Compound	Space group	Case	Theory	Result
AlGa$_{5}$SbAs$_{5}$	No. 6	-	GFN1-xTB (tight binding)	softest optical mode frequency at q = 0 (negative if unstable) 19.75 cm^-1
Ge3C	P-4m2	-	DFT-PBEsol	softest optical mode frequency at q = 0 (negative if unstable) 96.78 cm^-1
ordered AlP$_{0.5}$Sb$_{0.5}$	No. 160	8 GPa	PBE+D3(BJ)	softest optical mode frequency at q = 0 (negative if unstable) 47.76 cm^-1
PbAlBa	No. 187	-	DFT-PBEsol	softest optical mode frequency at q = 0 (negative if unstable) -60.97 cm^-1
SnZnTa$_{2}$	No. 47	(001) in-plane biaxial strain of +1.6%, no out-of-plane cell relaxation	DFT-PBE	softest optical mode frequency at q = 0 (negative if unstable) -55.52 cm^-1
AlGa$_{2}$InSb$_{4}$	No. 160	-	SevenNet-0 (machine-learned potential)	softest optical mode frequency at q = 0 (negative if unstable) 31.04 cm^-1
NaBa2Ta3O10	P4/mmm	-	DFT-PBE	softest optical mode frequency at q = 0 (negative if unstable) -110.8 cm^-1
δ-WN	P-6m2	-	DFT-PBEsol	softest optical mode frequency at q = 0 (negative if unstable) 480.6 cm^-1
CoTiSi	No. 189	(0001) in-plane biaxial strain of +1%, no out-of-plane cell relaxation	SevenNet-0 (machine-learned potential)	softest optical mode frequency at q = 0 (negative if unstable) 100.6 cm^-1
ordered Hf$_{0.75}$Ti$_{0.25}$O$_{2}$	No. 215	-	DFT-PBEsol	softest optical mode frequency at q = 0 (negative if unstable) 104.7 cm^-1; orientationally averaged electronic relative permittivity ε$_{r}$,∞ 5.540; static refractive index n(0) averaged over directions 2.354; optical birefringence (extraordinary minus ordinary) 0.000
Al4AsN3	P-43m	-	MACE-MPA-0 (machine-learned potential)	softest optical mode frequency at q = 0 (negative if unstable) 151.9 cm^-1
ZnCdSrAs$_{2}$	No. 156	ε$_{biax}$ = +2% in the (0001) plane	DFT-PBEsol	softest optical mode frequency at q = 0 (negative if unstable) 55.87 cm^-1
In$_{4}$La$_{3}$Li	No. 107	-	SevenNet-0 (machine-learned potential)	softest optical mode frequency at q = 0 (negative if unstable) 34.37 cm^-1
SnZrSr$_{2}$O$_{6}$	No. 38	-	MACE-MPA-0 (machine-learned potential)	softest optical mode frequency at q = 0 (negative if unstable) 26.75 cm^-1
TlMgH$_{3}$	No. 221	(110) in-plane biaxial strain of +3%, no out-of-plane cell relaxation	DFT-PBE	softest optical mode frequency at q = 0 (negative if unstable) 22.71 cm^-1; orientationally averaged electronic relative permittivity ε$_{r}$,∞ 6.718
La2CdGeO6	P4/mmm	-	MACE-MPA-0 (machine-learned potential)	softest optical mode frequency at q = 0 (negative if unstable) -205.1 cm^-1